Computed values

Q: What does rev-vdW-DF2 give for the band of the N-C stretch of CH2 bonded to C and N (mixed with the N-C stretch of CH3 bonded to N; C-C stretch of CH3 bonded to C; the 2nd highest in wavenumber of 3 such; one mode per cell) at the reacting site before the step O-H* + O-Hf(NEtMe)3* → (O)2Hf(NEtMe)2* + HNEtMe (earlier: Hf(NEtMe)4 binds at O-H and loses NEtMe as HNEtMe) on a-SiO2 surface at a coverage of 4.1 OH/nm² (1.5 nm² cell) (remark: one small patch, and a learned potential made the glass)?
A: The mean length of the bonds involved in the stretch is 1.462 Å.

Q: What does rev-vdW-DF2 give for the band of the Zn-C stretch of CH2 bonded to C and Zn (one mode per cell) at the reacting site before the step ZnEt* → Zn* + Et* (earlier: ZnEt2 dissociates at its bond to Et) on pristine Ir(111) (1.0 nm² cell)?
A: The mean length of the bonds involved in the stretch is 1.969 Å.

Task: estimate the PBEsol result for the band of the antisymmetric In-C stretch of CH3 bonded to In (one mode per cell) at the reacting site after the step InMe3 → InMe2* + Me* on ruthenium(0001) carrying a quarter monolayer of oxygen in hcp hollows, (2×2) (1.0 nm² cell) (remark: another conformer than in r2SCAN+rVV10; the product may have lower forms).
Answer: mean length of the bonds involved in the stretch 2.119 Å

Q: What does PBEsol give for the band of the Si-Si stretch of SiH2 bonded to C and Si (mixed with the motion of the slab's own bonds; one mode per cell) at the reacting site after the step SiH3CH3(g) → SiH2CH3* + H* (at the two atoms of one dimer (bare Si and bare Si)) on clean Si0.5Ge0.5(001) (2 × 1) (2.5 nm² cell) (remark: the product may have lower forms)?
A: The mean length of the bonds involved in the stretch is 2.343 Å.

Task: estimate the r²SCAN+rVV10 result for the band of the Si-C stretch of CH2 bonded to C and Si (2 modes per cell) at the reacting site after the step N-H* + Si(nPr)Cl3 → N-Si(nPr)Cl2* + HCl on (0001) surface of β-Si3N4 bearing 6.0 NH2 and 6.0 NH per square nanometer (1.5 nm² cell) (remark: the product may have lower forms).
Answer: mean length of the bonds involved in the stretch 1.853 Å, longitudinal Cartesian force constant between the bonded atoms 15.2 eV/Å² and share of the assigned vibration in the band 29 %

Task: estimate the PBEsol result for the band of the antisymmetric N-H stretch of weakly hydrogen-bonded NH2 bonded to two Mo (one mode per cell) at the reacting site after the step NH3 → NH2* + H* (NH3 dissociates at a bond to H) on Mo(110), with half a layer of O in threefold hollows (2×1) (1.1 nm² cell) (remark: the product may have lower forms).
Answer: mean length of the bonds involved in the stretch 1.030 Å

Task: estimate the r²SCAN+rVV10 result for the band of the Si-Cl stretch of Cl bonded to Hf and Si (mixed with the symmetric Si-Cl stretch of Cl bonded to Si; skeletal bend at Si bonded to three Cl and O; one mode per cell) at the reacting site after the step SiCl4 → SiCl3* + Cl* on clean monoclinic HfO2(-111) surface (1.3 nm² cell) (remark: the product may have lower forms).
Answer: mean length of the bonds involved in the stretch 2.084 Å, longitudinal Cartesian force constant between the bonded atoms 11.1 eV/Å² and share of the assigned vibration in the band 42 %

Q: What does PBEsol give for the band of the antisymmetric Ge-H stretch of GeH3 bonded to Ge (2 modes per cell) at the reacting site after the step Ge2H6(g) → GeH3* + GeH3* (at two bonded surface atoms (bare Ge and bare Ge)) on otherwise hydrogen-covered silicon (110) face (1.3 nm² cell) (remark: the product may have lower forms)?
A: The mean length of the bonds involved in the stretch is 1.539 Å.